DFT results

Task: estimate the DFT (PBEsol) result for Na4SiCN4 [C2/m].
Answer: modulus of rigidity (Hill average) 18.93 GPa, VRH-averaged elastic modulus E 49.25 GPa, highest Γ-point phonon frequency of the simulation cell 1971 cm^-1, alloy formation enthalpy from the C2/m parent compounds Na2CN2 and Na2SiN2 27.03 meV/atom, ν (Hill average) 0.301 and aggregate compressional wave velocity VP 5.505 km s⁻¹

Task: estimate the DFT-LDA result for the (100) surface of Y2IrNiAl [Imm2] (8.3 Å film).
Answer: work function φ 3.1 eV

Task: estimate the DFT (r2SCAN) result for Ga substituting for Si (Ga_Si) (site 2 of 5) in GeSi5 [P-6m2] (on 1 of 40 sublattice sites) (remark: doubtful: the moment doesn't fit the electron count, so bands are partly filled on this k-mesh).
Answer: total magnetization of the cell 0.556 Bohr magnetons and maximum spin magnetic moment on a single atom 0.047 Bohr magnetons

Q: What does hybrid DFT (HSE06) give for CoRh8(001) surface [I4/mmm] (film thickness 3.7 Å) (remark: not the ground state)?
A: The calculated band-gap energy is 0.0 eV.

Q: What does DD-RSH-CAM give for Ag2CdGeS4 [Pna2_1]?
A: The calculated largest energy gap near the Fermi level is 2.396 eV and the calculated E_LUMO − E_HOMO is 2.396 eV.
Experiment gives it a band gap of 2.32 eV (orthorhombic, Pna2_1).

Task: estimate the DFT (PBEsol) result for Mg3Zr2 [R-3m].
Answer: formation energy from the elements 0.0 eV/atom

Q: What does r2SCAN+rVV10 give for Ag(311) surface (film thickness 12.2 Å)?
A: The work function φ is 4.3 eV.
As measured, Ag (Fm-3m) has a work function of 4.7 eV (photoelectric).

Task: estimate the SevenNet-l3i5 (machine-learned potential) result for HfNbZr3 [P-1].
Answer: lowest zone-centre optic mode frequency (negative when imaginary) 22.82 cm^-1

Q: What does PBEsol+DMFT give for Au2MgMn(110) surface [Fm-3m] (film thickness 6.8 Å)?
A: The highest long-lived on-site d-electron moment in the paramagnetic (PM) phase is 3.892 Bohr magnetons and the maximum short-time (τ = 0) d-shell moment is 3.952 Bohr magnetons.

Task: estimate the HISS+SOC result for AgFRaS(100) surface [P4/nmm] (film thickness 4.3 Å).
Answer: E_vac − E_VBM 4.7 eV

Task: estimate the DFT (r2SCAN) result for Ge substituting for Si (Ge_Si) (site 2 of 3) in CSi [C2] (on 1 of 15 sublattice sites) (remark: doubtful: the cells may differ in a second way, such as a distortion that only some of them made, so their differences needn't come from the stated change).
Answer: density of electronic states g(E) within roughly 0.4 eV on either side of the Fermi level 0.149 states/eV per atom

Task: estimate the HSE12s result for Au2Ge2Sr(110) surface [P4/nmm] (film thickness 4.4 Å) (remark: doubtful: it includes the strain energy of another functional's geometry).
Answer: surface energy 0.7 J/m^2

Q: What does DFT (PBEsol) give for a neutral Ca vacancy in CaAg5In [I-4m2] (28-atom cell)?
A: The density of electronic states g(E) within roughly 0.4 eV on either side of the Fermi level is 0.343 states/eV per atom.

Q: What does DFT (r2SCAN) give for GaIn2N5Sc2(100) surface [C2/m] (film thickness 13.8 Å)?
A: The surface energy is 2.8 J/m^2.

Q: What does DFT (PBEsol) give for BaCuSe3Y(010) surface [P2_1/m] (film thickness 4.1 Å)?
A: The surface energy is 0.6 J/m^2.

Task: estimate the DFT (PBEsol) result for the (110) surface of BaPdCuGa2 [P4/nmm] (10.9 Å film).
Answer: work function φ 3.4 eV

Q: What does mBEEF give for GeInLa6Pb [P-6] (remark: doubtful: it includes the strain energy of another functional's geometry)?
A: The formation energy from the elements is -0.6 eV/atom.

Q: What does DFT (r2SCAN) give for Br6Fr2W(111) surface [Fm-3m] (film thickness 12.3 Å)?
A: The work function φ is 4.0 eV.

Task: estimate the HSEsol result for AlCuNi(010) surface [Cmcm] (film thickness 17.6 Å).
Answer: work function φ 4.8 eV

Q: What does BEEF-vdW give for O4TiV [Pmma]?
A: The magnetization M is 0.2 μB/atom.

Q: What does PET-MAD-S 1.6 (machine-learned potential) give for the (11-20) surface of Cd2STe [R3m] (4.4 Å film)?
A: The surface energy is 0.2 J/m^2.

Task: estimate the vdW-DF2 result for neutral antisite Cu on the Pt sublattice (Cu_Pt) in Al2CuPt2Ru [P-4m2] (24-site supercell).
Answer: density of electronic states g(E) within roughly 0.4 eV on either side of the Fermi level 0.673 states/eV per atom

Task: estimate the hybrid DFT (HSE06) result for Zn substituting for Bi (Zn_Bi) in kusachiite (Bi2CuO4) (on 1 of 8 sublattice sites) (remark: not the ground state; doubtful).
Answer: calculated largest energy gap near the Fermi level 1.395 eV
As measured, undoped Bi2CuO4 (P4/ncc) has a band gap of 1.75 eV.

Task: estimate the DFT (PBEsol) result for Zr substituting for Ti (Zr_Ti) in As2C2Nb3Ti [P3m1] (on 1 of 4 sublattice sites).
Answer: density of electronic states g(E) within roughly 0.4 eV on either side of the Fermi level 0.310 states/eV per atom

Q: What does hybrid DFT (HSE06) give for a (100)-oriented film of Au4InSrZn (t ≈ 7 Å, outermost Au atoms replaced with Ag)?
A: The calculated band-gap energy is 0.0 eV.

Q: What does DFT (PBEsol) give for Al4As5In4PSb2 [P1]?
A: The formation energy from the elements is -0.2 eV/atom.

Task: estimate the GAM result for a neutral vacant Ca site (Va_Ca) in Al2Ca2Se5 [P-3m1] (36-site supercell) (remark: doubtful).
Answer: total magnetization of the cell 0.222 Bohr magnetons and maximum spin magnetic moment on a single atom 0.113 Bohr magnetons

Q: What does hybrid DFT (HSE06) give for Nb substituting for Ti (next to 6 Ge, 4 Si, 2 Ti and 2 W) in Ti3WGe4Si4 [P2] (1 in 6)?
A: The density of electronic states g(E) within roughly 0.4 eV on either side of the Fermi level is 0.314 states/eV per atom.

Q: What does BEEF-vdW give for Ca3Ga3Ge2Rh(10-10) surface [P-62m] (film thickness 11.9 Å) (remark: doubtful: it includes the strain energy of another functional's geometry)?
A: The surface energy is 0.8 J/m^2.

Q: What does MVS give for the (11-20) surface of Hf2C [R-3m] (8.2 Å film)?
A: The density of electronic states g(E) within roughly 0.2 eV on either side of the Fermi level is 0.634 states/eV per atom.

Task: estimate the PET-OMat-S (machine-learned potential) result for a neutral vacant Te site (Va_Te) (site 2 of 4) in In5Te8Zn [C2] (supercell size: 28 atoms, reference: pure elements).
Answer: formation enthalpy 1.0 eV

Task: estimate the DFT (r2SCAN) result for NiSi2Zr(001) surface [Cmcm] (film thickness 3.8 Å).
Answer: surface energy 1.7 J/m^2